Mg<sub>2</sub>Au (001) surface [No. 129] | DFT-r2SCAN | surface energy: 0.8 J/m²
WSiC<sub>2</sub> (10-10) surface [No. 186] | DFT-r2SCAN | surface energy: 2.5 J/m²
Nb<sub>2</sub>RhB<sub>2</sub> (110) surface [No. 128] | DFT-r2SCAN | surface energy: 2.8 J/m²
Pt<sub>2</sub>AlO<sub>2</sub> (01-11) surface [No. 164] | DFT-r2SCAN | surface energy: 1.4 J/m²
BaSn<sub>4</sub> (150) surface [No. 63] | DFT-r2SCAN | surface energy: 0.4 J/m²
CaTeO<sub>3</sub> (001) surface [No. 62] | DFT-r2SCAN | surface energy: 0.4 J/m²
Co5Ge2B [I4/mcm], (001) surface | DFT-r2SCAN | surface energy: 1.6 J/m²
DyNiSb<sub>2</sub> (001) surface [No. 129], different surface termination, without spin polarization | DFT-r2SCAN | surface energy: 0.8 J/m²
Na<sub>3</sub>In<sub>2</sub>Hf<sub>4</sub>N<sub>8</sub>F (0001) surface [No. 164] | DFT-r2SCAN (remark: may be polar) | surface energy: 2.1 J/m²
BeSiS<sub>3</sub> (100) surface [No. 132] | DFT-r2SCAN | surface energy: 0.4 J/m²
YMgAl (10-13) surface [No. 194] | DFT-PBEsol | surface energy: 1.1 J/m²
Cs2NiO4 [Pnma], (112) surface, no spin | r²SCAN+U | surface energy: 0.4 J/m²